crystal	space group	case	functional	result
In3NAs2	P3m1	at 4 GPa	GGA-PBEsol	DOS near EF (about ±0.4 eV) 0.130 states/eV per atom
mercury chromite	I4₁/amd	-2% equibiaxial strain in (100)	evGW0@r2SCAN	calculated minimum direct band gap 2.253 eV